First-principles data

monoclinic hafnia [P2_1/c], point defect Os(Hf), charge 0, spin 1, about C1 symmetry, nucleus: Os with 6 O at 1.94 to 2.17 Å, part of the defect and with the most spin
functional: HSE06
remark: transition-metal guests' couplings missed their lab check; the orbital term is left out, and may be large; the isotropic part lacks core polarization; in a test radical the isotropic part was over 25% off the all-electron value
Os-189 anisotropic HFCC b (A∥ = a + 2b): -43.4 MHz